First-principles data

compound  space group  case  method  remark  substitution energy [eV]
LuTaO4  C2/m  S substituting for O (next to 1 Lu and 2 Ta), 1 in 24  MACE-MPA-0 (machine-learned potential)  -  4.41
Hf₄CuP  P4/mcc, No. 124  Ni(Cu), 1 of 4 replaced  SOGGA  doubtful: it includes the strain energy of another functional's geometry  -0.61
ScCo₄Sb₂  P4₂/mnm, No. 136  Nb(Sc), 1 of 4 replaced  optPBE-vdW  doubtful: it includes the strain energy of another functional's geometry  2.01
CuGe₂As₃  Cc, No. 9  Al(Ge) (site 1 of 2), 1 of 12 replaced  PET-OMat-S (machine-learned potential)  -  -0.74
NbPt₂  Immm, No. 71  Ni(Pt), 1 of 18 replaced  HSE06  doubtful: it includes the strain energy of another functional's geometry  1.00
CuCoGaO4  Imma  Ni substituting for Co, 1 in 4  LDA  not the ground state; doubtful: it includes the strain energy of another functional's geometry  0.56
Nb5Si3  Fmmm  Ir substituting for Si (10-fold site), 1 in 12  r²SCAN  doubtful  1.19
TiMnGa₄  P4/mmm, No. 123  Hf(Ti), 1 of 4 replaced  r2SCAN+rVV10  -  0.67